{"compound": "IrAl5", "space_group": "I4/mcm", "system": "neutral hydrogen interstitial (H_i), 24-atom host supercell, Ir-rich regime", "method": "BLYP", "remark": "doubtful: it includes the strain energy of another functional's geometry", "ΔE_f [eV]": 0.24}
{"compound": "Sc4GaC2Bi", "space_group": "P-6m2", "system": "neutral bismuth monovacancy (V_Bi), 32 atoms per supercell, pure elements as reference", "method": "r²SCAN", "ΔE_f [eV]": 1.14}
{"compound": "Hf2RuAl3", "space_group": "R-3m", "system": "neutral antisite aluminum on the hafnium sublattice (Al_Hf), 24 atoms per supercell, pure elements as reference", "method": "LDA", "remark": "doubtful: it includes the strain energy of another functional's geometry", "ΔE_f [eV]": 0.91}
{"compound": "GeSi11", "space_group": "P31m", "system": "neutral lithium interstitial (Li_i), 36-atom host supercell, Si-rich regime", "method": "HSE06", "remark": "doubtful: it includes the strain energy of another functional's geometry", "ΔE_f [eV]": 0.48}
{"compound": "Ga6NAs4Sb", "space_group": "Cm", "system": "neutral arsenic monovacancy (V_As) (site 2 of 4), 36 atoms per supercell, pure elements as reference", "method": "PBEsol", "ΔE_f [eV]": 1.46}
{"compound": "ScNi4Cu", "space_group": "F-43m", "system": "neutral Sc-on-Cu antisite, 24-atom cell, from the pure elements", "method": "PBEsol", "remark": "doubtful", "ΔE_f [eV]": -1.65}
{"compound": "TiCoSi", "space_group": "P4/nmm", "system": "neutral antisite cobalt on the titanium sublattice (Co_Ti), 24 atoms per supercell, pure elements as reference", "method": "r²SCAN", "ΔE_f [eV]": 2.00}
{"compound": "GaAl5As3Sb3", "space_group": "Pm", "system": "neutral antisite aluminum on the antimony sublattice (Al_Sb) (site 2 of 3), 48 atoms per supercell, pure elements as reference", "method": "r²SCAN+rVV10", "remark": "doubtful: it includes the strain energy of another functional's geometry", "ΔE_f [eV]": 2.76}